SrLaAg2Pb2 [P-3m1]
functional: PET-MAD-S 1.6 (machine-learned potential)
formation energy: -0.55 eV/atom

Sc2NaCuO4 [R-3m], (1,1) superlattice
functional: r2SCAN meta-GGA
remark: doubtful
hole mass (harmonic mean over directions): 4.969 m_e